DFT results

r2SCAN predicts that pyrochlore Ni₂Hg₂OF₆ has a magnetization M of 0.00 μB per atom.

GFN1-xTB (tight binding) gives a sheet of Pt3TeSSe4 (+0.8% uniaxial strain along a shortest lattice vector) a strain energy of 0.336 meV/atom and a 2D uniaxial stress σ (positive in tension) of 0.339 N/m.